1. ordered Mg$_{0.75}$Cd$_{0.25}$F$_{2}$ (Cmmm, no. 65), neutral Vac$_{Mg}$ defect (site 2 of 2), 24-atom supercell, referenced to the pure elements: SevenNet-l3i5 (machine-learned potential) ΔE$_{f}$ 12.17 eV
2. C5 Hf1 Ti3 W1 (R3m, no. 160), neutral Ti$_{W}$ defect, 40-atom supercell, referenced to the pure elements: AM05 (remark: doubtful: it includes the strain energy of another functional's geometry) ΔE$_{f}$ -1.98 eV
3. FeCoGa2 (P4/mmm), neutral Fe vacancy, 32-atom cell, from the pure elements: r2SCAN (remark: doubtful) ΔE$_{f}$ -1.67 eV
4. ordered PbCd$_{3}$Se$_{2.5}$Te$_{1.5}$ (P1, no. 1), neutral Vac$_{Se}$ defect (site 2 of 5), 32-atom supercell, referenced to the pure elements: PET-OMat-S (machine-learned potential) ΔE$_{f}$ 2.34 eV
5. Al3 Au1 Cu1 Ni1 Zr3 (P3, no. 143), neutral Vac$_{Al}$ defect, 27-atom supercell, referenced to the pure elements: HSE06 (remark: doubtful: it includes the strain energy of another functional's geometry) ΔE$_{f}$ 3.25 eV
6. S6 Se4 Sn3 Ti2 (P3m1, no. 156), neutral Se$_{S}$ defect (site 4 of 6), 45-atom supercell, referenced to the pure elements: r²SCAN+D3(BJ) ΔE$_{f}$ 0.30 eV
7. ordered MgIn$_{0.5}$Al$_{1.5}$O$_{4}$ (C2/m, no. 12), neutral Vac$_{Mg}$ defect, 28-atom supercell, referenced to the pure elements: MACE-MPA-0 (machine-learned potential) ΔE$_{f}$ 8.04 eV
8. La3 O3 Se1 (R$\bar{3}$, no. 148), neutral La$_{i}$ defect, 28-atom supercell, referenced to the pure elements: MS-PBEl (remark: doubtful: it includes the strain energy of another functional's geometry) ΔE$_{f}$ 4.46 eV
9. ordered In$_{0.4}$Al$_{0.6}$P$_{0.4}$Sb$_{0.6}$ (Cm, no. 8), neutral O$_{i}$ defect, 30-atom supercell, referenced to the pure elements: r2SCAN ΔE$_{f}$ -3.23 eV
10. Au1 Pt6 Sn1 (P4/mmm, no. 123), neutral Vac$_{Pt}$ defect (next to 2 Au, 8 Pt and 2 Sn), 32-atom supercell, referenced to the pure elements: r2SCAN ΔE$_{f}$ 0.61 eV
11. Sr4GeSeI2 (P2/m), neutral I vacancy (site 2 of 2), 32-atom cell, from the pure elements: r²SCAN+D3(BJ)-ATM ΔE$_{f}$ 4.25 eV
12. Pt2Cu4Al9 (R3), neutral Al vacancy (site 5 of 5), 30-atom cell, from the pure elements: r2SCAN ΔE$_{f}$ 1.35 eV
13. La2 Pd5 Pt1 (Pbam, no. 55), neutral Vac$_{La}$ defect, 32-atom supercell, referenced to the pure elements: HSE06 (remark: doubtful: it includes the strain energy of another functional's geometry) ΔE$_{f}$ 5.60 eV
14. TiCrN (P4/nmm), neutral Ti-on-Cr antisite, 24-atom cell, from the pure elements: r²SCAN+rVV10 ΔE$_{f}$ -0.24 eV
15. ordered W$_{0.5}$Mo$_{0.5}$S$_{1.25}$Te$_{0.75}$ (P3m1, no. 156), neutral O$_{i}$ defect, 48-atom supercell, referenced to the pure elements: HSE06 (remark: doubtful: it includes the strain energy of another functional's geometry) ΔE$_{f}$ -0.54 eV
16. Cl2 F12 Pb7 (P$\bar{6}$, no. 174), neutral Vac$_{F}$ defect (1-fold site), 42-atom supercell, referenced to the pure elements: SevenNet-l3i5 (machine-learned potential) ΔE$_{f}$ 3.74 eV
17. Ga2 Sb1 Zr5 (Fmmm, no. 69), neutral Ga$_{Zr}$ defect (11-fold site), 32-atom supercell, referenced to the pure elements: AM05 (remark: doubtful: it includes the strain energy of another functional's geometry) ΔE$_{f}$ 1.07 eV
18. ordered Mg$_{0.75}$Zn$_{0.25}$Pt (I4/mmm, no. 139), neutral Pt$_{Mg}$ defect (next to 4 Mg and 8 Pt), 32-atom supercell, referenced to the pure elements: HSE06 (remark: doubtful: it includes the strain energy of another functional's geometry) ΔE$_{f}$ 1.20 eV
19. ordered Sn$_{0.1}$Ge$_{0.9}$ (I$\bar{4}$m2, no. 119), neutral Vac$_{Ge}$ defect (site 5 of 5), 30-site supercell, μ_Ge at the Ge-rich limit: LDA ΔE$_{f}$ 1.80 eV
20. ScPd12Sn3 (P4/mmm), neutral Sn vacancy (site 1 of 2), 32-atom cell, from the pure elements: r2SCAN ΔE$_{f}$ 3.39 eV
21. ordered In$_{0.5}$Ga$_{0.5}$N (Cc, no. 9), neutral Vac$_{In}$ defect (site 1 of 2), 32-atom supercell, referenced to the pure elements: PBEsol ΔE$_{f}$ 6.13 eV
22. As1 Ga1 In5 P5 (P3m1, no. 156), neutral Vac$_{In}$ defect (site 3 of 5), 48-atom supercell, referenced to the pure elements: PBEsol+D3(BJ) (remark: doubtful: it includes the strain energy of another functional's geometry) ΔE$_{f}$ 4.01 eV
23. Co4 Hf2 Sc1 Si4 (C2/m, no. 12), neutral Hf$_{Co}$ defect, 33-atom supercell, referenced to the pure elements: MACE-MPA-0 (machine-learned potential) ΔE$_{f}$ 1.83 eV
24. Ag9 Mg2 Sr1 (R$\bar{3}$m, no. 166), neutral Vac$_{Mg}$ defect, 48-atom supercell, referenced to the pure elements: r2SCAN ΔE$_{f}$ 1.31 eV